Calculated properties

| compound | space group | system | theory | lowest optical phonon frequency at Γ (imaginary shown as negative) [1/cm] |
|---|---|---|---|---|
| Bi2S3 | - | 2D sheet | DFT (PBEsol) | 33.73 |
| CdHg2ZnTe4 | Pmm2 | - | SevenNet-0 (machine-learned potential) | 23.45 |